When rhombohedral YScSbTe in R3m is calculated with r²SCAN+rVV10, the absorption of a small sphere in water (400 to 700 nm) is 12 μm²/μm³ and the absorption of a small sphere in water (700 to 1350 nm) is 6.8 μm²/μm³. When monoclinic Sr6AsP2I3 in C2/m is calculated with r²SCAN+rVV10, the energy of formation is -1.7 eV/atom.